Computed values

With rev-vdW-DF2, we obtain for the dissociation of Mo(N(CH3)2)4* into Mo(CH3NCH2)(N(CH3)2)3* and H* on Mo(110) with 24.0 preadsorbed B atoms per nm² (1.75 nm² cell) (remark: this method missed its lab check on clean surfaces' barriers; the search may have missed a lower arrangement of the layer; the clean surface's value is doubtful; the clean surface's cell may differ in width) an energy of the transition state less that on the clean surface, both relative to the gas of 0.13 eV.